HSE gives GaAl3As4 (P-43m, cubic) (remark: doubtful: it includes the strain energy of another functional's geometry) a ΔE_mix vs. F-43m GaAs and F-43m AlAs of 1.951 meV atom⁻¹.